Calculated properties

SrV4O8 in P2_1/c, no. 14 by r2SCAN+U -> net spin moment 0.46 μ_B/atom